TS3 for Si–Ge bond cleavage in Si(OH)3-GeH3 (SiGe cluster model) by aqueous HF2⁻, 3 further explicit waters, etchant at 1 mol/L, associative path; at this point: H transfer | B3LYP-D4/C-PCM | Si-Ge bond distance (bond to the leaving group): 4.374 angstrom | unsigned wavenumber of the imaginary mode: 982 cm⁻¹
NH2/NH-terminated amorphous Si3N4 (4.3 NH2/nm², 4.3 NH/nm²), reaction [CH3O3S]* + MoO2Cl2 → Cl* + [CH3O3S]MoO2Cl at a full inhibitor layer of methanesulfonic acid (bound by MeSO3H + NH2* → CH3SO3* + NH3; 3.4 per nm²), less one molecule per cell,, A = 1.16 nm², P = 10 Pa | transition-state theory on r2SCAN+rVV10 (remark: not checked against measurements; its edge-sharing tetrahedra may be unusually reactive; one patch of a glass that a learned potential made; the slab has a lower form; with estimated vibrations) | log10 of the attempt frequency for reaction from the adsorbed state in s⁻¹ at 400 °C: 13.2 | log10(k/s⁻¹) from the adsorbed state at 400 °C: -5.3
NiI* → Ni* + I* on Si-terminated NiSi2(111) | rev-vdW-DF2 (remark: this method puts whole depositions too far uphill) | ΔE_rxn (species adsorbed separately): 0.06 eV
copper in Fm-3m, #225, S_i migration, H2S and H2 partial pressures of 1 bar each, dilute-solution approximation, compound formation neglected | r2SCAN+rVV10 + harmonic transition-state theory on rescaled r2SCAN geometries and vibrations (remark: not checked against measurements; the small cell strains the saddle, raising its energy) | log₁₀ of the permeability Φ (atoms m⁻¹ s⁻¹) at 100 °C: -27.2 | log₁₀ of the permeability Φ (atoms m⁻¹ s⁻¹) at 400 °C: -6.0 | log₁₀ of the permeability Φ (atoms m⁻¹ s⁻¹) at 800 °C: 4.0